First-principles data

As measured, V3Si (Pm-3n) has a formation enthalpy of -36 kcal/mol (298 K). Calculations on tetragonal V3Si in No. 86 (without spin polarization) with r2SCAN yield an E_form of -0.38 eV atom⁻¹.

With r2SCAN, we obtain for the monoclinic Ca8Ta11NbO38(010) surface in No. 3 a surface energy per unit area of 1.00 J/m2.